DFT results

Task: estimate the r2SCAN+U result for Sr2FeScO5 (No. 36).
Answer: maximum spin moment within an atomic sphere 3.72 μ_B and E(best non-AM order) − E(best AM order) -87 meV per magnetic atom